compound & space group & method & result \\
\hline
WMoIr2Co4 & Amm2 & PW91 & D(E) averaged from about 0.2 eV below to about 0.2 eV above E$_{F}$ 0.775 states/eV per atom; DOS spin polarization near E$_{F}$ 9.40 %; largest local spin magnetic moment μ$_{spin}$ 0.568 μB \\
TaAs2 & I4/mmm & PBE & D(E) averaged from about 0.2 eV below to about 0.2 eV above E$_{F}$ 0.467 states/eV per atom; mean Fermi velocity ⟨v$_{F}$⟩ 8.673 10⁵ m/s; Drude plasma energy ħω_p averaged over directions 8.120 eV; intraband plasma energy for polarisation parallel to the basal plane 8.251 eV; c-axis Drude plasma frequency 7.851 eV; mean ρ$_{0}$ × λ over crystal directions 7.614 10⁻¹⁶ Ω m² \\
MoAl$_{3}$ & I4/mmm & r²SCAN & D(E) averaged from about 0.2 eV below to about 0.2 eV above E$_{F}$ 0.666 states/eV per atom; mean Fermi velocity ⟨v$_{F}$⟩ 3.645 10⁵ m/s \\
Co$_{2}$InCu & Cm & r²SCAN & D(E) averaged from about 0.2 eV below to about 0.2 eV above E$_{F}$ 0.636 states/eV per atom; mean Fermi velocity ⟨v$_{F}$⟩ 3.805 10⁵ m/s; DOS spin polarization near E$_{F}$ -51.14 %; largest local spin magnetic moment μ$_{spin}$ 1.817 μB \\